Calculated properties

At the LDA (VWN) level, orthorhombic TbSBr (space group Pmmn) (remark: not the ground state) shows a theoretical VBM–CBM gap of 0.00 eV.
According to r²SCAN+rVV10, monoclinic Sr4GeSI2 (space group P2/m) (remark: doubtful: it includes the strain energy of another functional's geometry) has a formation energy from the elements of -1.72 eV atom⁻¹.
At the PET-OMAD-S (machine-learned potential) level, tetragonal Pt2Cu5Ag (space group I4/mmm) shows an incompressibility of 169 GPa.
According to MACE-MPA-0 (machine-learned potential), rhombohedral K3TaSeTe3 (space group R3m) (+2.4% uniaxial strain along [1-100], other dimensions held) has a strain energy of 1.460 meV/atom and an applied uniaxial stress (σ > 0 for tension) of 0.476 GPa.
At the HSE06 level, orthorhombic Pb4ZnS4Te (space group Imm2) shows an atomic volume of 33.8 A^3/atom.
According to HSE06, orthorhombic TaRh2B4 (space group Immm) (-0.75% uniaxial strain along [001]) has an atomic volume of 9.3 A^3/atom.
According to MS0, cubic TiIrZnAl (space group F-43m) has a theoretical VBM–CBM gap of 0.28 eV.
According to PET-OMat-S (machine-learned potential), orthorhombic indium titanate (space group Cmcm) has a frequency of the lowest Γ-point optical mode (negative values denote imaginary frequencies) of 80.52 cm-1, a lattice thermal conductivity at 300 K, averaged over x, y and z of 3.454 W m⁻¹ K⁻¹ and a κl,avg (300 K, no isotope scattering) of 3.456 W m⁻¹ K⁻¹.
According to PET-MAD-S 1.6 (machine-learned potential), monoclinic K6Au2IBr3 (space group C2) has a formation energy from the elements of -1.42 eV atom⁻¹.
At the BLYP level, wurtzite magnesium telluride (-2% uniaxial strain along [11-20]) (remark: without LO-TO splitting) shows a top zone-centre optical mode of 250 cm-1.
At the OFR2 level, tetragonal Na2Bi2O2SSe (space group P4mm) (+0.75% uniaxial strain along [001]) shows an atomic volume of 18.9 A^3/atom.
According to PBEsol, Zn2SnS4 (space group I-4) (remark: without LO-TO splitting) has a top zone-centre optical mode of 353 cm-1.
According to HSE06, monoclinic Mn2FeCoHfZrSi4 (space group P2) (remark: doubtful) has a formation energy from the elements of -0.53 eV atom⁻¹.
At the PET-OMat-S (machine-learned potential) level, cubic SrCa3O4 (space group Pm-3m) (+3% biaxial strain in the (001) plane, other dimensions held) shows a strain energy of 18.34 meV/atom and an average in-plane stress (tensile positive) of 5.940 GPa.
According to PET-OMat-S (machine-learned potential), rhombohedral Hg4STe3 (space group R3m) has an atomic volume of 34.4 A^3/atom.
At the LDA level, TlSeS (space group P21/c) shows a theoretical VBM–CBM gap of 0.49 eV.
According to PET-MAD-S 1.6 (machine-learned potential), rhombohedral mercury(II) hexafluorosilicate (space group R-3) has an incompressibility of 31 GPa.
At the r2SCAN level, ZrTiGe2O8 (space group Immm) (at 2.5 GPa) shows a frequency of the lowest Γ-point optical mode (negative values denote imaginary frequencies) of 64.62 cm-1.
At the PBEsol level, stannite Cu2HgSiTe4 (space group I-42m) (+1.6% uniaxial strain along [100], other dimensions held) shows a strain energy of 1.623 meV/atom and an applied uniaxial stress (σ > 0 for tension) of 1.166 GPa.
At the r2SCAN level, monoclinic Al4PAs3 (space group Pm) shows an incompressibility of 80 GPa.
According to r2SCAN, orthorhombic InAlBAs3 (space group Pmn2_1) has an aggregate compressional wave velocity VP of 5.370 km s⁻¹, a vt (polycrystal) of 3.119 km s⁻¹ and a ΘD (elastic) of 372.9 K.
According to r2SCAN, rhombohedral CdGe2 (space group R-3m) has a near-Fermi-level density of states (DOS, window half-width ≈ 0.4 eV) of 0.291 states/eV per atom and a largest normal-mode wavenumber at the simulation cell's Brillouin-zone center of 228.5 cm-1.
As measured, GaP0.8As0.2 (alloy, F-43m) has a smallest direct gap of 2.44 eV (polycrystal, 1e+17 carriers per cm³, 300 K, electroreflectance). According to Hartree-Fock, Ga5P4As (space group Imm2) has a theoretical minimum vertical band gap of 7.972 eV.
At the PBEsol level, CdHgZn2Te3Se (space group Cm) shows a formation energy from the elements of -0.35 eV atom⁻¹.